Within r²SCAN, Sr2Cu3AgP4 (P-4m2) is found to have a resistivity times mean free path along worst axis of 52.4 ×10⁻¹⁶ Ω m².
Ca2Ir2Ga3 (C2/m) was studied in r²SCAN, where its resistivity times mean free path along worst axis equals 35.0 ×10⁻¹⁶ Ω m².
Within r²SCAN, Y10Si3Se7 (C2/m) is found to have a resistivity times mean free path along worst axis of 24.4 ×10⁻¹⁶ Ω m².
W3MnB3 (Cmcm) was studied in r²SCAN, where its resistivity times mean free path along worst axis equals 15.4 ×10⁻¹⁶ Ω m² and its spin polarisation of current equals -26 %.